{"compound": "francium potassium hydride (Fr2K3H5)", "space_group": "C2/m", "method": "r2SCAN+rVV10 shifted to the HSE06 gap", "refractive index at 589 nm at 11° to the c axis": 1.75, "refractive index for 589 nm light polarised at an angle of 25° to the a-axis": 1.75, "b-axis refractive index at 589 nm": 1.76}
{"compound": "CsCrPuCl6", "space_group": "C2", "method": "r2SCAN+U+rVV10 shifted to the HSE06 gap", "refractive index at 589 nm at 18° to the c axis": 1.64, "b-axis refractive index at 589 nm": 1.68, "refractive index for 589 nm light polarised at an angle of 21° to the a-axis": 1.69}
{"compound": "K3NbO(HF2)F5", "space_group": "C2/c", "method": "r2SCAN shifted to the HSE06 gap", "refractive index at 589 nm at 4° to the c axis": 1.44, "refractive index at 589 nm nearly normal to the bc plane": 1.46, "b-axis refractive index at 589 nm": 1.55}
{"compound": "Cs2BeCrSe4", "space_group": "Fddd", "method": "r2SCAN+rVV10 shifted to the HSE06 gap", "index of refraction along a at a wavelength of 589 nm": 1.89, "b-axis refractive index at 589 nm": 2.55, "nc(589 nm)": 2.28}
{"compound": "C12H12N2O5", "space_group": "P-1", "method": "r2SCAN+rVV10 shifted to the HSE06 gap", "RI at 589 nm (vibration direction 45° from b)": 1.51, "refractive index for 589 nm light polarised at an angle of 37° to the a-axis": 1.92, "refractive index at 589 nm at 19° to the c axis": 2.08}
{"compound": "PmCrWO6", "space_group": "P-31c", "method": "r2SCAN+U shifted to the HSE06 gap", "ordinary index no at 589 nm (E ⊥ c)": 2.21, "nc(589 nm)": 2.12}
{"compound": "potassium scandium selenide (KScSe4)", "space_group": "P4/nbm", "method": "r2SCAN+rVV10 shifted to the HSE06 gap", "ordinary index no at 589 nm (E ⊥ c)": 3.58, "nc(589 nm)": 2.47}
{"compound": "RbK2SbF6", "space_group": "R3", "method": "r2SCAN shifted to the HSE06 gap", "ordinary index no at 589 nm (E ⊥ c)": 1.54, "nc(589 nm)": 1.50}
{"compound": "agricolaite (K4UO2(CO3)3)", "method": "r2SCAN shifted to the HSE06 gap", "refractive index for 589 nm light polarised at an angle of 47° to the a-axis": 1.59, "b-axis refractive index at 589 nm": 1.68, "refractive index at 589 nm at 42° to the c axis": 1.70}
{"compound": "thallium cadmium tin bromide (Tl2CdSnBr6)", "space_group": "R3", "method": "r2SCAN+rVV10 shifted to the HSE06 gap", "ordinary index no at 589 nm (E ⊥ c)": 2.39, "nc(589 nm)": 2.32}
{"compound": "RbBr2Cl", "space_group": "R3m", "method": "r2SCAN+rVV10 shifted to the HSE06 gap", "ordinary index no at 589 nm (E ⊥ c)": 1.67, "nc(589 nm)": 2.77}
{"compound": "C15H14O2", "space_group": "P-1", "method": "r2SCAN+rVV10 shifted to the HSE06 gap", "refractive index at 589 nm at 33° to the c axis": 1.60, "refractive index for 589 nm light polarised at an angle of 6° to the a-axis": 1.84, "RI at 589 nm (vibration direction 26° from b)": 1.98}
{"compound": "V2O4(OH)", "space_group": "C2/m", "method": "r2SCAN+U shifted to the HSE06 gap", "refractive index at 589 nm nearly normal to the bc plane": 2.19, "refractive index at 589 nm at 10° to the c axis": 2.26, "b-axis refractive index at 589 nm": 3.35}
{"compound": "MgMn2S4", "space_group": "Imma", "method": "r2SCAN shifted to the HSE06 gap", "index of refraction along a at a wavelength of 589 nm": 4.31, "b-axis refractive index at 589 nm": 3.24, "nc(589 nm)": 3.31}
{"compound": "C6H9GdO9", "space_group": "P21", "method": "r2SCAN+rVV10 shifted to the HSE06 gap", "refractive index at 589 nm at 24° to the c axis": 1.59, "b-axis refractive index at 589 nm": 1.60, "refractive index for 589 nm light polarised at an angle of 51° to the a-axis": 1.63}
{"compound": "potassium sodium silver phosphide (K3NaAg2P2)", "space_group": "Pm", "method": "r2SCAN+rVV10 shifted to the HSE06 gap", "refractive index at 589 nm at 37° to the c axis": 2.70, "refractive index for 589 nm light polarised at an angle of 49° to the a-axis": 3.29, "b-axis refractive index at 589 nm": 4.26}
{"compound": "protactinium vanadium oxide (PaVO5)", "space_group": "C2/c", "method": "r2SCAN shifted to the HSE06 gap", "b-axis refractive index at 589 nm": 2.01, "n(589 nm) for E ⊥ bc": 2.08, "nc(589 nm)": 2.10}
{"compound": "rubidium bismuth indium bromide (RbBiIn2Br6)", "space_group": "R3", "method": "r2SCAN+rVV10 shifted to the HSE06 gap", "ordinary index no at 589 nm (E ⊥ c)": 2.24, "nc(589 nm)": 2.22}
{"compound": "cesium strontium tantalum oxide (CsSr2TaO5)", "space_group": "Immm", "method": "r2SCAN shifted to the HSE06 gap", "index of refraction along a at a wavelength of 589 nm": 1.93, "b-axis refractive index at 589 nm": 1.95, "nc(589 nm)": 2.01}
{"compound": "InGaSiF6", "space_group": "P3m1", "method": "r2SCAN shifted to the HSE06 gap", "ordinary index no at 589 nm (E ⊥ c)": 1.75, "nc(589 nm)": 1.73}
{"compound": "CuInSiTe4", "space_group": "I-4", "method": "r2SCAN+rVV10 shifted to the HSE06 gap", "ordinary index no at 589 nm (E ⊥ c)": 3.79, "nc(589 nm)": 3.92}
{"compound": "rubidium protactinium tin sulfide (Rb3PaSn2S6)", "space_group": "C2/m", "method": "r2SCAN+rVV10 shifted to the HSE06 gap", "refractive index along c* at a wavelength of 589 nm": 2.36, "b-axis refractive index at 589 nm": 2.79, "index of refraction along a at a wavelength of 589 nm": 2.80}
{"compound": "hafnium bromide (HfBr4)", "space_group": "P2/c", "method": "r2SCAN+rVV10 shifted to the HSE06 gap", "refractive index for 589 nm light polarised at an angle of 33° to the a-axis": 2.05, "b-axis refractive index at 589 nm": 2.08, "refractive index at 589 nm at 52° to the c axis": 2.15}
{"compound": "RhSbO4", "space_group": "I41md", "method": "r2SCAN shifted to the HSE06 gap", "ordinary index no at 589 nm (E ⊥ c)": 2.47, "nc(589 nm)": 2.65}
{"compound": "sodium lithium thallium fluoride (NaLiTlF5)", "space_group": "C2/c", "method": "r2SCAN shifted to the HSE06 gap", "refractive index at 589 nm at 7° to the c axis": 1.47, "b-axis refractive index at 589 nm": 1.48, "refractive index at 589 nm nearly normal to the bc plane": 1.51}
{"compound": "sodium manganese oxide (NaMnO4)", "space_group": "P21/c", "method": "r2SCAN shifted to the HSE06 gap", "refractive index at 589 nm at 11° to the c axis": 2.28, "b-axis refractive index at 589 nm": 2.31, "refractive index for 589 nm light polarised at an angle of 48° to the a-axis": 2.33}
{"compound": "Cd2ZnSe2S", "space_group": "Cmc21", "method": "r2SCAN+rVV10 shifted to the HSE06 gap", "index of refraction along a at a wavelength of 589 nm": 2.71, "b-axis refractive index at 589 nm": 2.71, "nc(589 nm)": 2.66}
{"compound": "Sr2Ge3O8", "space_group": "C2/m", "method": "r2SCAN shifted to the HSE06 gap", "refractive index for 589 nm light polarised at an angle of 11° to the a-axis": 1.82, "refractive index at 589 nm at 30° to the c axis": 1.84, "b-axis refractive index at 589 nm": 1.84}
{"compound": "C10H20N6NiO8S2", "space_group": "P-1", "method": "r2SCAN+rVV10 shifted to the HSE06 gap", "RI at 589 nm (vibration direction 43° from b)": 1.56, "refractive index for 589 nm light polarised at an angle of 30° to the a-axis": 1.75, "refractive index at 589 nm at 44° to the c axis": 1.87}
{"compound": "HgNiGe2O6", "space_group": "C2/c", "method": "r2SCAN+U shifted to the HSE06 gap", "refractive index for 589 nm light polarised at an angle of 21° to the a-axis": 1.96, "b-axis refractive index at 589 nm": 1.99, "refractive index at 589 nm at 39° to the c axis": 2.06}
{"compound": "Ba2CeThP4", "space_group": "P2/m", "method": "r2SCAN+rVV10 shifted to the HSE06 gap", "b-axis refractive index at 589 nm": 2.77, "refractive index for 589 nm light polarised at an angle of 3° to the a-axis": 2.85, "refractive index at 589 nm nearly normal to the ab plane": 2.90}
{"compound": "InOAt", "space_group": "Pmmn", "method": "r2SCAN+rVV10 shifted to the HSE06 gap", "index of refraction along a at a wavelength of 589 nm": 2.75, "b-axis refractive index at 589 nm": 2.15, "nc(589 nm)": 2.67}